DFT results

rhombohedral InBiAsSb (R3m, No. 160), (11-20) surface plane, 8.2 Å thick layer
functional: DFT-PBEsol
mean NN distance: 2.770 Å
vertical distance between the film's topmost and bottommost nuclei: 7.412 Å
shortest interatomic contact: 2.673 Å

Sc2AlN3 (P-3m1), (10-10) surface, 10.8 Å film
functional: DFT-PBE
mean NN distance: 2.037 Å
vertical distance between the film's topmost and bottommost nuclei: 9.479 Å
shortest interatomic contact: 1.891 Å

monoclinic Ti2LiNaO4 (C2/m, No. 12), (010) surface plane, 4.4 Å thick layer
functional: DFT-PBEsol
mean NN distance: 1.977 Å
vertical distance between the film's topmost and bottommost nuclei: 3.488 Å
shortest interatomic contact: 1.883 Å

hexagonal Ru3Fe (P63/mmc, No. 194), (0001) surface plane, 10.4 Å thick layer
functional: DFT-PBEsol
remark: doubtful
mean NN distance: 2.500 Å
vertical distance between the film's topmost and bottommost nuclei: 8.214 Å
shortest interatomic contact: 2.457 Å

tricopper antimonide, film, in (100) orientation,, ~9 Å thick, outermost Cu replaced by Li
functional: DFT-PBE
mean NN distance: 2.604 Å
thickness between the outermost atoms: 6.685 Å
nearest-neighbor distance between a substituted site and the rest of the film: 2.650 Å

manganese phosphide, film, in (100) orientation,, ~8 Å thick, outermost P replaced by Te
functional: DFT-PBEsol
mean NN distance: 2.337 Å
thickness between the outermost atoms: 8.793 Å
nearest-neighbor distance between a substituted site and the rest of the film: 2.684 Å

GaAl2 (Immm), (001) surface, 13.0 Å film
functional: DFT-PBE
mean NN distance: 2.860 Å
vertical distance between the film's topmost and bottommost nuclei: 11.46 Å
shortest interatomic contact: 2.850 Å

monoclinic Bi2Sb4Te9 (C2/m, No. 12), two-dimensional structure, 2-layer-thick film
functional: PBE+D3(BJ)
mean NN distance: 3.031 Å
thickness between the outermost atoms: 17.61 Å
average interlayer spacing: 10.09 Å

Mg2ZnPd (Fm-3m), (110) surface, 9.1 Å film
functional: DFT-PBE
mean NN distance: 2.736 Å
vertical distance between the film's topmost and bottommost nuclei: 7.365 Å
shortest interatomic contact: 2.692 Å

monoclinic ReMoSe4 (Cm, No. 8), two-dimensional structure, 1-layer slab
functional: PBE+D3(BJ)
mean NN distance: 2.518 Å
thickness between the outermost atoms: 3.609 Å
a: 3.207 Å
b lattice parameter: 5.717 Å

damiaoite (In2Pt), (111) surface plane, 14.7 Å thick layer
functional: DFT-PBEsol
mean NN distance: 2.751 Å
vertical distance between the film's topmost and bottommost nuclei: 12.78 Å
shortest interatomic contact: 2.744 Å

MgAg3, (111) film, about 7 Å thick, with Cd for the outermost Mg
functional: DFT-PBEsol
mean NN distance: 2.877 Å
thickness between the outermost atoms: 5.099 Å
nearest-neighbor distance between a substituted site and the rest of the film: 2.892 Å

monoclinic Ga4Se3S (Cm, No. 8), two-dimensional structure, 2-layer-thick film
functional: r2SCAN+D3(BJ)
mean NN distance: 2.406 Å
thickness between the outermost atoms: 12.80 Å
average interlayer spacing: 8.008 Å

rhombohedral Cd5S4Te (R3m, No. 160), (11-20) surface plane, 8.4 Å thick layer
functional: DFT-PBEsol
mean NN distance: 2.506 Å
vertical distance between the film's topmost and bottommost nuclei: 7.677 Å
shortest interatomic contact: 2.458 Å

AlInN2, film, in (010) orientation,, ca. 12 Å thick, in the ordered crystal's own setting, outermost In sites occupied by Sc
functional: DFT-PBEsol
mean NN distance: 1.947 Å
thickness between the outermost atoms: 9.260 Å
nearest-neighbor distance between a substituted site and the rest of the film: 1.996 Å

half-Heusler ScPdSb (F-43m), (110) surface, 8.9 Å film
functional: DFT-PBEsol
mean NN distance: 2.644 Å
vertical distance between the film's topmost and bottommost nuclei: 6.943 Å
shortest interatomic contact: 2.553 Å

rhombohedral NbTaAg2O6 (R-3, No. 148), (11-20) surface plane, 8.2 Å thick layer
functional: DFT-PBEsol
mean NN distance: 1.977 Å
vertical distance between the film's topmost and bottommost nuclei: 7.601 Å
shortest interatomic contact: 1.808 Å

W3SSe5, two-dimensional structure
functional: DFT-PBE
mean NN distance: 2.503 Å
thickness between the outermost atoms: 3.422 Å
a: 3.299 Å
b lattice parameter: 17.12 Å
mean W–neighbor distance (6 nearest neighbors): 2.526 Å

merenskyite (palladium ditelluride), (11-20) surface plane, 8.1 Å thick layer
functional: DFT-PBEsol
mean NN distance: 2.641 Å
vertical distance between the film's topmost and bottommost nuclei: 6.141 Å
shortest interatomic contact: 2.635 Å

Sr2MnO4 (I4/mmm), (001) surface, 6.3 Å film
functional: DFT-PBE
remark: not the ground state
mean NN distance: 2.126 Å
vertical distance between the film's topmost and bottommost nuclei: 3.885 Å
shortest interatomic contact: 1.918 Å

rhombohedral sodium niobate (R3c, No. 161), (11-20) surface plane, 5.5 Å thick layer
functional: DFT-PBEsol
mean NN distance: 1.971 Å
vertical distance between the film's topmost and bottommost nuclei: 4.334 Å
shortest interatomic contact: 1.780 Å

tetragonal NiCo2Si6 (I4/mmm, No. 139), (100) surface plane, 5.7 Å thick layer
functional: DFT-PBE
mean NN distance: 2.305 Å
vertical distance between the film's topmost and bottommost nuclei: 3.813 Å
shortest interatomic contact: 2.286 Å

In5AlTeSe3S2, two-dimensional structure
functional: DFT-PBEsol
mean NN distance: 2.531 Å
thickness between the outermost atoms: 5.463 Å
a: 6.838 Å
b lattice parameter: 11.80 Å
mean In–neighbor distance (4 nearest neighbors): 2.676 Å
mean Al–neighbor distance (4 nearest neighbors): 2.441 Å

thortveitite-type magnesium pyroarsenate (C2/m, No. 12), (110) surface plane, 5.1 Å thick layer
functional: DFT-r2SCAN
mean NN distance: 1.746 Å
vertical distance between the film's topmost and bottommost nuclei: 4.219 Å
shortest interatomic contact: 1.674 Å

MoSi3C4 (P3m1), (11-20) surface, 6.2 Å film
functional: DFT-PBE
mean NN distance: 1.841 Å
vertical distance between the film's topmost and bottommost nuclei: 4.988 Å
shortest interatomic contact: 1.768 Å

orthorhombic GeSiO4 (C2221, No. 20), (110) surface plane, 5.1 Å thick layer
functional: DFT-PBE
mean NN distance: 1.679 Å
vertical distance between the film's topmost and bottommost nuclei: 2.412 Å
shortest interatomic contact: 1.644 Å

orthorhombic Sn2Pb3Se2Te3 (Imm2, No. 44), (010) surface plane, 9.4 Å thick layer
functional: DFT-PBEsol
mean NN distance: 2.990 Å
vertical distance between the film's topmost and bottommost nuclei: 6.355 Å
shortest interatomic contact: 2.857 Å

orthorhombic RuMnP2 (Pmn21, No. 31), (100) surface plane, 8.9 Å thick layer
functional: DFT-PBEsol
remark: doubtful
mean NN distance: 2.238 Å
vertical distance between the film's topmost and bottommost nuclei: 7.524 Å
shortest interatomic contact: 2.133 Å

rhombohedral Al2In2AuCo (R-3m, No. 166), (11-20) surface plane, 4.2 Å thick layer
functional: DFT-PBE
mean NN distance: 2.556 Å
vertical distance between the film's topmost and bottommost nuclei: 2.752 Å
shortest interatomic contact: 2.326 Å

orthorhombic Ta3CN2 (Imm2, No. 44), (010) surface plane, 4.5 Å thick layer
functional: DFT-PBEsol
mean NN distance: 2.006 Å
vertical distance between the film's topmost and bottommost nuclei: 3.543 Å
shortest interatomic contact: 1.985 Å

rock salt scandium nitride (Fm-3m, No. 225), (110) surface plane, 12.8 Å thick layer
functional: DFT-PBE
mean NN distance: 2.151 Å
vertical distance between the film's topmost and bottommost nuclei: 10.96 Å
shortest interatomic contact: 2.105 Å

BaZrO3 (Imma)
functional: DFT-PBE
remark: doubtful
mean NN distance: 2.263 Å
mean Ba–neighbor distance (8 nearest neighbors): 2.945 Å